| crystal | space group | method | atomic volume [A^3/atom] |
|---|---|---|---|
| AgIBr | #2 | r2SCAN+rVV10 | 30.3 |
| In5Se | #123 | DFT (r2SCAN) | 26.2 |